Computed values

Within r2SCAN+U, Cu2 F9 Fe1 (P3̄m1) (remark: has imaginary modes) is found to have a most imaginary phonon frequency of -78 cm-1, a highest phonon frequency of 646 cm-1 and a highest longitudinal phonon frequency at gamma of 636 cm-1. Bi2 S1 Te2 (R3m) was studied in r2SCAN+rVV10, where its highest phonon frequency equals 216 cm-1, its highest longitudinal phonon frequency at gamma equals 216 cm-1, its mean phonon frequency equals 101 cm-1, its Debye temperature of the mean phonon frequency equals 194 K, its widest phonon gap equals 0 cm-1 and its zero point energy equals 18.8 meV/atom. chalcopyrite ZnSnAs₂ was studied in r2SCAN+rVV10, where its specific heat at 300 K equals 0.284 J/(g K). Within r2SCAN, BaMg3GeN4 (Cm) (remark: signs depend on the cell's orientation) is found to have a piezoelectric stress coefficient (e31) of -0.05 C/m², a piezoelectric stress coefficient (e32) of -0.53 C/m², a piezoelectric stress coefficient (e33) of -0.21 C/m² and a piezoelectric stress coefficient (e35) of 0.29 C/m². Free carriers (electrons) in ferroelectric Sn₂P₂S₆ was studied in r2SCAN + spin-orbit coupling, where its Seebeck coefficient at 600 K (doping 1e+18 per cm³) equals -619 μV/K, its Seebeck coefficient at 600 K (doping 1e+19 per cm³) equals -421 μV/K, its Seebeck coefficient at 600 K (doping 1e+20 per cm³) equals -226 μV/K and its Seebeck coefficient at 600 K (doping 1e+21 per cm³) equals -66 μV/K. Within r2SCAN + spin-orbit coupling, ordered Hg₀.₂Cd₀.₈O (C2/m) (remark: The undoped crystal's own electrons and holes change the coefficient by 10 μV/K or more up to 10²¹ per cm³ at 300 K, up to 10²¹ at 600 K and up to 10²¹ at 900 K, and the second set's often at heavier doping and lower temperature too. Those values hang on the overlap, and on giving electrons and holes the same relaxation time. r2SCAN can close a real gap) is found to have a undoped Seebeck coefficient with scattering by density of states (300 K) of -80 μV/K, a undoped Seebeck coefficient with scattering by density of states (600 K) of -39 μV/K and a undoped Seebeck coefficient with scattering by density of states (900 K) of -31 μV/K. The P 2p3/2 core level of O9 P2 V1 Zn2 (I4cm) was studied in r2SCAN+U, where its binding energy from the valence band top equals 133.98 eV. Within r2SCAN+rVV10, Ag1 Ca1 La1 Te3 (P2₁/m) (at a temperature of 300 K) is found to have a lattice thermal conductivity within one 100 nm grain (a) of 0.83 W/(m K), a lattice thermal conductivity within one 100 nm grain (b) of 1.6 W/(m K) and a lattice thermal conductivity within one 100 nm grain (c) of 0.70 W/(m K).